crystal; space group; system; method; remark; result
Ga₂AsBi; #160; tin substituting for arsenic (Sn_As), 1 in 13; PBE+D3(BJ); doubtful: it includes the strain energy of another functional's geometry; substitutional energy 0.35 eV
Pd4Te3SeS4; P1; -; DFT-PBEsol; -; average volume per atom 22.2 Å^3/atom